Simulation summary

Pd3Se(1 1 0) slab [#63], 13.6 Å slab / DFT-r2SCAN / average nearest-neighbor distance ⟨dNN⟩ 2.405 Å / film thickness (nucleus to nucleus) 12.64 Å / closest atom–atom distance 2.360 Å
Ca3Au2AgIn3 [P-62m], (10-10) surface, 20.5 Å film / DFT-r2SCAN / average nearest-neighbor distance ⟨dNN⟩ 2.942 Å / film thickness (nucleus to nucleus) 19.11 Å / closest atom–atom distance 2.856 Å
Y3PtZn3Si2, thin film exposing the (10-10) face, ~12 Å thick, indexed on the ordered crystal's axes, outermost Y replaced by La / DFT-PBEsol / average nearest-neighbor distance ⟨dNN⟩ 2.682 Å / thickness between the outermost atoms 10.98 Å / distance from a substituted site to the nearest host atom in the film 2.888 Å
Y2Ge5(1 0 0) slab [#59], 5.8 Å slab / DFT-r2SCAN / average nearest-neighbor distance ⟨dNN⟩ 2.617 Å / film thickness (nucleus to nucleus) 4.217 Å / closest atom–atom distance 2.439 Å
Ba3Ag2Sn2, thin film exposing the (001) face, ~8 Å thick, indexed on the ordered crystal's axes, outermost Sn replaced by In / DFT-PBEsol / average nearest-neighbor distance ⟨dNN⟩ 3.012 Å / thickness between the outermost atoms 5.625 Å / distance from a substituted site to the nearest host atom in the film 2.732 Å
Zr3O2, thin film exposing the (10-11) face, thickness ≈ 12 Å, Hf substituted for the outermost Zr / DFT-PBEsol / average nearest-neighbor distance ⟨dNN⟩ 2.179 Å / thickness between the outermost atoms 10.26 Å / distance from a substituted site to the nearest host atom in the film 2.047 Å
In2Ga2N3As(0 1 0) slab [#8], 5.1 Å slab / DFT-PBEsol / average nearest-neighbor distance ⟨dNN⟩ 2.027 Å / film thickness (nucleus to nucleus) 4.659 Å / closest atom–atom distance 1.861 Å
Sr2Cu3O5(1 0 0) slab [#65], 5.8 Å slab / DFT-r2SCAN / average nearest-neighbor distance ⟨dNN⟩ 1.999 Å / film thickness (nucleus to nucleus) 4.012 Å / closest atom–atom distance 1.843 Å
YZrGe, (100) film, about 8 Å thick (on the ordered crystal's own axes), with La for the outermost Y / DFT-PBEsol / average nearest-neighbor distance ⟨dNN⟩ 2.859 Å / thickness between the outermost atoms 6.496 Å / distance from a substituted site to the nearest host atom in the film 3.012 Å
NbMo2S5Se [#8], freestanding sheet, layer count 1 / r2SCAN+D3(BJ) / average nearest-neighbor distance ⟨dNN⟩ 2.422 Å / thickness between the outermost atoms 3.266 Å / length of lattice vector a 3.265 Å / lattice parameter b 16.95 Å
wolframite InTaO4 [P2/c], (001) surface, 10.3 Å film / DFT-PBEsol / average nearest-neighbor distance ⟨dNN⟩ 1.940 Å / film thickness (nucleus to nucleus) 9.473 Å / closest atom–atom distance 1.827 Å
Co2CuAl3(1 1 0) slab [#123], 6.0 Å slab / DFT-r2SCAN / average nearest-neighbor distance ⟨dNN⟩ 2.453 Å / film thickness (nucleus to nucleus) 4.130 Å / closest atom–atom distance 2.412 Å